DFT results

When a CoSi2 contact to Si(001), with Li segregation is calculated with r²SCAN, the interface energy is 0.99 J/m². When Ta(110) on a Te(10-10) substrate is calculated with r²SCAN+rVV10, the shortest distance across is 2.67 Å and the interface dipole is 0.28 eV. We ran r²SCAN+rVV10 with HSE06 band edges on W(110) on C(111) (diamond structure) and found that its electron barrier is 4.16 eV. We ran r²SCAN+rVV10 on La2Hf2O7(110) on a ZnGeP2(110) substrate and found that its work of separation is 0.88 J/m², its shortest distance across is 1.84 Å and its interface dipole is -1.79 eV. We ran r²SCAN+rVV10 with HSE06 band edges on BaNbO3(110) on CuInSe2(110) (remark: this method failed a lab check: a barrier's change between two metals on one substrate) and found that its electron barrier is -0.67 eV and its hole barrier is 1.41 eV. When P63/mmc Mo2GaC(10-10) on I4/mmm Ca4P2O(001) is calculated with r²SCAN+rVV10 with HSE06 band edges (remark: this method failed a lab check: a barrier's change between two metals on one substrate), the electron barrier is 0.90 eV and the hole barrier is 1.13 eV. When an Al contact to AlGaAs2(001) is calculated with r²SCAN, the interface energy is 0.79 J/m². We ran r²SCAN+rVV10 on Cmc21 Si2N2O(010) on Fm-3m Au(111) (remark: an idealized interface; this method failed its lab check) and found that its inverse interface capacitance with frozen ions is -3.1 m²/F and its added equivalent oxide thickness with frozen ions is -1.1 Å. When TaN on H-terminated diamond(001) is calculated with r²SCAN with HSE06 band edges (remark: this method failed its lab check), the electron barrier is 4.55 eV and the hole barrier is 0.75 eV. When P21/c Sr2B2O5(001) on F-43m AlP(110) is calculated with r²SCAN+rVV10, the work of separation is 1.66 J/m², the shortest distance across is 1.87 Å and the interface dipole is -3.90 eV. When KSmS2(10-14) on a CuBSe2(110) substrate is calculated with r²SCAN+rVV10, the work of separation is 0.41 J/m², the shortest distance across is 1.82 Å and the interface dipole is -1.23 eV. We ran r²SCAN+rVV10 on Cr2O3(0001) on a t-HfO2(001) substrate and found that its work of separation is 0.94 J/m², its shortest distance across is 1.97 Å and its interface dipole is -0.46 eV. We ran r²SCAN with HSE06 band edges on TiGa3 on AlGaN2(10-10) (remark: this method failed its lab check) and found that its electron barrier is 1.29 eV and its hole barrier is 2.89 eV. When Pnma ZrPtGe(100) on P2/c ScTaO4(11-1) is calculated with r²SCAN+rVV10 (remark: this method failed a lab check: work of separation), the work of separation is 2.21 J/m². When Mo2N(001) on a LiI(100) substrate is calculated with r²SCAN+rVV10 (remark: this method failed a lab check: work of separation), the work of separation is 0.62 J/m². When Al3Sc(111) on BaO-ended BaZrO3(001) (cubic perovskite structure) is calculated with r²SCAN+rVV10, the spacing is 2.55 Å.